First-principles data

We ran r2SCAN+rVV10 on C11H10O5 (space group P21) and found that its elastic constant (C44) is 5.0 GPa, its elastic constant (C55) is 5.8 GPa, its elastic constant (C66) is -0.2 GPa, its elastic constant (C15) is -1.2 GPa, its elastic constant (C25) is -0.6 GPa and its elastic constant (C35) is 6.2 GPa.
When As2 Ca1 (space group P2_1/m) is calculated with DFT (r2SCAN), the elastic constant (C46) is 1.3 GPa.
When Fe1 O15 P5 (space group P2_1/m) is calculated with r2SCAN+U+rVV10, the elastic constant (C11) is 54.6 GPa, the elastic constant (C12) is 14.5 GPa, the elastic constant (C13) is 4.0 GPa, the elastic constant (C22) is 108 GPa, the elastic constant (C23) is 22.7 GPa and the elastic constant (C33) is 59.4 GPa.
We ran r2SCAN+U on Al1 Co1 Ga1 O4 (space group P4_1) and found that its elastic constant (C11) is 371 GPa, its elastic constant (C12) is 117 GPa, its elastic constant (C13) is 165 GPa, its elastic constant (C33) is 295 GPa, its elastic constant (C44) is 128 GPa and its elastic constant (C66) is 77.0 GPa.
When Ba1 Sn1 Sr1 (space group Pnma) is calculated with DFT (r2SCAN), the elastic constant (C44) is 18.0 GPa, the elastic constant (C55) is 15.3 GPa and the elastic constant (C66) is 21.3 GPa.
We ran DFT (r2SCAN) on Ga2 Ru3 Ti1 (space group P4/mmm) and found that its elastic constant (C11) is 378 GPa, its elastic constant (C12) is 150 GPa, its elastic constant (C13) is 158 GPa, its elastic constant (C33) is 370 GPa, its elastic constant (C44) is 105 GPa and its elastic constant (C66) is 124 GPa.
When K6Co2O7 (space group P21/c) is calculated with r2SCAN+U, the elastic constant (C11) is 64.2 GPa, the elastic constant (C12) is 29.4 GPa, the elastic constant (C13) is 25.2 GPa, the elastic constant (C22) is 69.3 GPa, the elastic constant (C23) is 27.9 GPa and the elastic constant (C33) is 55.1 GPa.
When Au1 Ba2 Rh1 (space group P2_1/m) is calculated with DFT (r2SCAN), the elastic constant (C44) is 13.4 GPa, the elastic constant (C55) is 13.7 GPa, the elastic constant (C66) is 16.5 GPa, the elastic constant (C15) is 4.2 GPa, the elastic constant (C25) is -1.8 GPa and the elastic constant (C35) is 1.3 GPa.
We ran DFT (r2SCAN) on Sc3ZrZn2 (space group P4/mmm) and found that its elastic constant (C11) is 118 GPa, its elastic constant (C12) is 51.3 GPa, its elastic constant (C13) is 64.5 GPa, its elastic constant (C33) is 97.0 GPa, its elastic constant (C44) is 68.7 GPa and its elastic constant (C66) is 52.0 GPa.
We ran DFT (r2SCAN) on Ni1 Rh1 Y4 (space group C2/c) (remark: elastically unstable) and found that its elastic constant (C11) is 89.5 GPa, its elastic constant (C12) is 43.3 GPa, its elastic constant (C13) is 41.8 GPa, its elastic constant (C22) is 82.1 GPa, its elastic constant (C23) is 42.8 GPa and its elastic constant (C33) is 109 GPa.
When B1 Ba2 Ge2 Ir2 (space group C2/m) is calculated with DFT (r2SCAN), the elastic constant (C44) is 33.3 GPa, the elastic constant (C55) is 26.8 GPa, the elastic constant (C66) is 26.3 GPa, the elastic constant (C15) is 2.5 GPa, the elastic constant (C25) is 7.3 GPa and the elastic constant (C35) is -8.7 GPa.
When C20H36I2N4NiO2 (space group P-1) is calculated with r2SCAN+rVV10, the elastic constant (C45) is 0.1 GPa, the elastic constant (C46) is 1.1 GPa and the elastic constant (C56) is 0.1 GPa.